DFT results

bare zinc-blende ZnS(110), Cl atom (bonded to Mo; one of 2 alike) of intact adsorbed MoO2Cl2, surface coverage 0.82 nm⁻² by r²SCAN on r²SCAN+rVV10 geometries -> ground-state q_Bader(Cl) -0.51 e, spread of initial-state Cl 2p3/2 binding-energy shifts over like sites (maximum minus minimum) 0.19 eV